Calculated properties

| crystal | space group | case | method | remark | result |
|---|---|---|---|---|---|
| α-cristobalite SiO2(101) surface with 4.9 single silanol groups per nm² | - | C atom (in C8H22HfN3; bonded to 2 H, N and C; one of 4 alike) of the adsorbed product of the step O-Hf(NEt2)3* + NH3 → O-Hf(NH2)(NEt2)2* + HNEt2 (earlier: Hf(NEt2)4 binds at O-H and loses NEt2 as HNEt2), areal coverage of 0.61 per square nanometer | r2SCAN ΔSCF on r2SCAN+rVV10 geometries | not checked against measurements; the product may have lower forms | core-level C 1s binding-energy shift (relative to C bonded to 2 H, N and C in gaseous Hf(NEt2)4, a mean over 8 such atoms) 0.08 eV; initial-state part of the C 1s shift (relative to C bonded to 2 H, N and C in gaseous Hf(NEt2)4, a mean over 8 such atoms) 0.41 eV; final-state (screening) part of the C 1s shift (relative to C bonded to 2 H, N and C in gaseous Hf(NEt2)4, a mean over 8 such atoms) -0.33 eV |
| Si(100)(2×1) with 0.5 ML OH and 0.5 ML H paired on each dimer, with OH confined to one side of the row | - | I atom (bonded to Ti; one of 4 alike) of intact adsorbed TiI4, areal coverage of 0.85 per square nanometer | r2SCAN+rVV10 | the surface is metastable, as it has a lower form | bond length I-Ti 2.62 Å; height above the adsorbate-free surface's top heavy atom 2.9 Å |
| amorphous In-Ga-O with In:Ga = 1:5 | - | Ga atom (bonded to 4 O; 3.50 Å from the defect) at interstitial H (charge -1; as H on metal; nearest metals Ga at 1.7 Å, Ga at 1.8 Å, Ga at 2.7 Å, Ga at 3.2 Å and Ga at 3.2 Å) | DFT (r2SCAN) | such values missed their lab check; a learned potential made the glass; usually not the lowest form at this charge | quadrupole coupling C_Q of ⁷¹Ga 18.1 MHz; field-gradient asymmetry η 0.72 |
| B interstitial defect near the interface between SiO2 and the underlying Si3N4 | - | 1.1 Å into the amorphous Si3N4 from interface 2, bonded to 1 N + 2 O at charge +3, bonded to 1 N + 1 O + 1 Si at charge -1 | HISS | one site in one model; a metastable level in HSE06; includes a wider rearrangement of the stack; its rebonding leaves an atom further out short of a bond; the defect moves or rebonds away from this site; the same calculation in HSE06 missed its lab check | transition level above valence band of amorphous Si3N4 (+3/+2) 2.25 eV |
| bare a-Al2O3 | - | surface O atom (bonded to H and 2 Al; level with the adsorbate-free surface's top heavy atom) beside reacted HBr (split into Br (on Al) and H (on O)), areal coverage of 0.90 per square nanometer | HSE06 ΔSCF on r2SCAN+rVV10 geometries | its lab check passed, but had no case like this; one small patch, and a learned potential made the glass; other products may be lower | core-level O 1s binding energy (from the vacuum level of the adsorbate-free surface, calibrated to one measured line) 538.96 eV; core-level O 1s binding-energy shift (relative to the substrate's own line) 2.13 eV |
| AlH(CH3)2* → AlH(CH3)* + CH3* on Ta-precovered, Al-terminated Al3Ta(110) (17.9 Ta/nm²) | - | slab cell with a surface area of 1.4 nm² | optB88-vdW//rev-vdW-DF2 | the same calculation in rev-vdW-DF2 missed its lab check on clean surfaces' barriers; it may split as it lands; the barrier may be too high, as the path starts above the reactants' lowest state; further bonds break past the saddle | activation barrier from the adsorbed reactant 0.28 eV |
| gas-phase ligand-exchange reaction RhCl(CO)2 + Ga(CH3)3 → Rh(CH3)(CO)2 + Ga(CH3)2Cl | - | - | ωB97X-D3(BJ) | - | reaction entropy at 298 K and 1 bar 7.3 J/(mol K); zero-point contribution to the reaction enthalpy 0.0 kJ/mol |
| third intermediate in the aqueous cleavage of the Si-N bond of SiF3-NHSiH3 (a cluster model of silicon nitride) by acid hydrolysis with H3O⁺ | - | 2 further explicit waters, etchant at 1 mol/L, associative path; at this point: adduct | ωB97M-V/SMD//B3LYP-D4 | - | Si-N Wiberg bond order (bond to the leaving group) 0.49; intrinsic atomic orbital charge on the central Si 1.96 e; intrinsic atomic orbital charge on the leaving N -0.93 e |
| the reaction CO2* → CO* + O* on Al-terminated RuAl(100) precovered with 11.2 CO per nm² | - | 1.07 nm² cell | rev-vdW-DF2 | not checked against measurements; an adsorbed state may be short-lived; the layer rearranges into a higher form than its reference, and a lower one may exist | reaction energy (each species adsorbed separately) 0.85 eV |
| clean InP(110) | - | reaction Ga(CH3)3(g) → Ga(CH3)2* + CH3* (dissociative adsorption; Ga(CH3)2 goes to the P atom and CH3 to the In atom) at two top atoms that face each other across a trough (bare In and bare P), 1.47 nm² cell | r2SCAN+rVV10 | - | zero-point correction to the activation barrier (from the adsorbed state) -0.02 eV; zero-point correction to the transition-state energy (relative to the separated reactants) 0.00 eV; zero-point correction to the adsorption energy before reaction 0.02 eV; zero-point correction to the reaction energy (from the separated reactants to the product) 0.02 eV |
| reactant complex (RC) for the ligand-exchange reaction HfH2F2 + AlH3 → HfH3F + AlH2F in the gas phase | - | multiplicity = 1 | ωB97X-D3(BJ) | - | Al-F distance (bond that the reaction forms) 3.94 Å; Al-F Mayer bond order (bond that the reaction forms) 0.00 |
| gaseous AlMe2(NMe2) | - | name: (dimethylamido)dimethylaluminium | G0W0@ωB97X-D3(BJ)//ωB97X-D3(BJ) | not checked against measurements | binding energy of occupied level 8 (counted from the highest, with levels of like energy grouped) 15.0 eV; binding energy of occupied level 9 (counted from the highest, with levels of like energy grouped) 15.3 eV; binding energy of occupied level 10 (counted from the highest, with levels of like energy grouped) 16.0 eV; binding energy of occupied level 11 (counted from the highest, with levels of like energy grouped) 20.0 eV; binding energy of occupied level 12 (counted from the highest, with levels of like energy grouped) 21.8 eV; binding energy of occupied level 13 (counted from the highest, with levels of like energy grouped) 22.7 eV |
| via-interface model of hcp Ru(0001) below and above 3 atomic planes of N-terminated rock-salt TiN(111) | - | layers given from bottom to top, coincidence supercell of 9:7:9 surface cells, strain ≤ 1.6%, close-packed directions rotated by 19° then 19° from one crystal to the next | DFT (PBEsol) | the same calculation in r2SCAN missed its lab check; an idealized interface | work of adhesion (between the lower Ru and the TiN) 3.55 J/m² |
| PtAl2 | Fm-3m | interstitial S, S takes a site of Pt and pushes that atom out, under 1 bar of S2, if no compound forms | RPBE on rescaled r2SCAN geometries | not checked against measurements; the lowest interstitial has a host atom off its site, which may take a high barrier to reach; in the undisturbed crystal it would dissolve less, bind to vacancies much more strongly and perhaps move faster; beyond the dilute limit, so only a formal value | log10 of the solubility in S atoms per host atom (100 °C) 0.3; log10 of the solubility in S atoms per host atom (400 °C) -1.6 |
| rutile GeO2 (P42/mnm) with F on 1.04% of the O sites (7.5×10²⁰ cm⁻³) | - | periodic array of neutral dopants, at the undoped r2SCAN lattice, no spin-orbit coupling | TASK on r2SCAN geometries | the same calculation in HSE06 missed its lab check | optical effective mass along c (undoped host with as many electrons in rigid bands) 0.375 m_e; optical effective mass perpendicular to c (undoped host with as many electrons in rigid bands) 0.460 m_e |
| single interstitial Mo atom in a-TeO2 | - | total cell charge +4, mean over cells of the lowest-energy site | DFT (r2SCAN) | this method missed its lab check; a learned potential made the glass | distance from Mo to its nearest atom 1.73 Å |
| the gas-phase dissociative ionization e⁻ + La(NH2)(NEtMe)2 → La(NH2)(NEtMe)⁺ + NEtMe + 2 e⁻ | - | - | ωB97M-V//ωB97X-D3(BJ) | not checked against measurements | thermochemical threshold energy at 0 K 8.07 eV |
| gaseous ZnMeEt | - | name: ethyl(methyl)zinc | binary-encounter-Bethe (BEB) theory on G0W0 levels//ωB97X-D3(BJ) | not checked against measurements | electron-impact ionization rate coefficient (Maxwellian electrons, kT = 2 eV) 3.3e-16 m³/s; electron-impact ionization rate coefficient (Maxwellian electrons, kT = 3 eV) 2.6e-15 m³/s; electron-impact ionization rate coefficient (Maxwellian electrons, kT = 5 eV) 1.7e-14 m³/s; electron-impact ionization rate coefficient (Maxwellian electrons, kT = 10 eV) 8.6e-14 m³/s |
| amorphous indium gallium zinc oxide with an atomic ratio of In:Ga:Zn = 3:1:1 | - | O atom (bonded to 3 In at 2.06 to 2.16 Å), sample 6, generated by quenching, no defect introduced | LAK on r2SCAN geometries | such values missed their lab check; a learned potential made the glass; the sign means little, as η is near 1 | quadrupole coupling C_Q of ¹⁷O 3.77 MHz |
| homogeneous gas-phase protolytic reaction between B(CH3)3 and PH3 producing CH3B(CH3)PH2 and CH4 | - | - | PBE0-D3(BJ)//ωB97X-D3(BJ) | the same calculation in ωB97M-V missed its lab check on activation energies | activation enthalpy at 298 K (from separated reactants, singlet path) 90.6 kJ/mol |
| the gas-phase reaction Mo(Me-amd)3 + H2 → MoH(Me-amd)2 + HMe-amd | - | Me-amd: N,N'-dimethylacetamidinato | transition-state theory on ωB97M(2)//PBE0-D3(BJ) | not checked against measurements; oxidative addition wasn't searched | log10 of the rate per molecule in s⁻¹ under 100 Pa of the co-reactant (200 °C) -13.7; log10 of the rate per molecule in s⁻¹ under 100 Pa of the co-reactant (300 °C) -10.6; log10 of the rate per molecule in s⁻¹ under 100 Pa of the co-reactant (400 °C) -8.4 |
| RuTi | Pm-3m | interstitial F, under 1 bar each of HF and H2, if no compound forms | PBEsol on rescaled r2SCAN geometries | not checked against measurements | log10 of the solubility in F atoms per host atom (100 °C) -54.0; log10 of the solubility in F atoms per host atom (400 °C) -31.7; log10 of the solubility in F atoms per host atom (800 °C) -21.2 |
| bare anatase TiO2(101) | - | etch step NF3(g) → F (on 1 Ti) + F (on 2 Ti) + NF (on 1 O), which frees NOF, with the surface's Ti-O and Ti-O parted (NF3 breaking its N-F bond), 1.16 nm² cell | r2SCAN+rVV10 | - | Bader charge of the reacting Ti atom at the transition state 2.37 e; Bader charge of the reacting O atom at the transition state -1.01 e; Bader charge of the reacting N atom at the transition state 0.88 e; Bader charge of the reacting F atom at the transition state -0.56 e |
| amorphous Ga-Zn oxide (Ga:Zn = 2:1) | - | O atom (bonded to 3 Ga; to 4 Ga without the defect; 2.71 Å from the defect) at an O vacancy holding two H (charge 0; as two H on metals; the missing O was bonded to 2 Ga and 1 Zn; nearest metals Ga at 2.0 Å, Zn at 2.0 Å, Ga at 2.3 Å, Ga at 3.2 Å and Ga at 3.2 Å) | DFT (r2SCAN) | such values missed their lab check; a learned potential made the glass | quadrupole coupling C_Q of ¹⁷O 4.04 MHz; field-gradient asymmetry η 0.58 |